Calculated properties

[mBEEF] Ta₂MoN₃ (space group P6̄m2): mean density of states in a window of roughly ±0.4 eV centred on EF = 0.328 states/eV per atom
[r2SCAN] NbRh₃ (space group Pm3̄m), point defect Ta_Rh, 8.33% Ta: mean density of states in a window of roughly ±0.4 eV centred on EF = 0.632 states/eV per atom